Calculations on gaseous Pt(OH)(Me-amd) (name: (N,N'-dimethylacetamidinato)(hydroxo)platinum) with binary-encounter-Bethe (BEB) theory on G0W0 levels//ωB97X-D3(BJ) (remark: not checked against measurements) yield a σ_max (total electron-impact ionization) of 25.8 Å² and an incident electron energy at maximum ionization cross section of 76 eV.